First-principles data

Within transition-state theory on PBE0-D3(BJ), the gas-phase reaction InH2(iBu) → InH3 + Me2C=CH2 (remark: not checked against measurements) is found to have a log10 of the high-pressure rate constant in s⁻¹ (200 °C) of -1.1, a log10 of the high-pressure rate constant in s⁻¹ (300 °C) of 1.4 and a log10 of the high-pressure rate constant in s⁻¹ (400 °C) of 3.1.

Within transition-state theory on PBE0-D3(BJ), the gas-phase reaction ZrCl3(OiPr) → ZrCl3(OH) + propene (remark: not checked against measurements) is found to have a log10 of the high-pressure rate constant in s⁻¹ (200 °C) of -11.5, a log10 of the high-pressure rate constant in s⁻¹ (300 °C) of -7.1 and a log10 of the high-pressure rate constant in s⁻¹ (400 °C) of -4.0.

Within transition-state theory on PBE0-D3(BJ), the gas-phase reaction SiH3F → SiH2 + HF (remark: not checked against measurements; the saddle lies below the separated products) is found to have a log10 of the high-pressure rate constant in s⁻¹ (200 °C) of -24.9, a log10 of the high-pressure rate constant in s⁻¹ (300 °C) of -18.0 and a log10 of the high-pressure rate constant in s⁻¹ (400 °C) of -13.2.

Within transition-state theory on ωB97M(2)//PBE0-D3(BJ), the gas-phase reaction Ti(NHMe)(NMe2)3 → TiH(NMe2)3 + HN=CH2 (remark: not checked against measurements) is found to have a log10 of the high-pressure rate constant in s⁻¹ (200 °C) of -10.3, a log10 of the high-pressure rate constant in s⁻¹ (300 °C) of -6.2 and a log10 of the high-pressure rate constant in s⁻¹ (400 °C) of -3.4.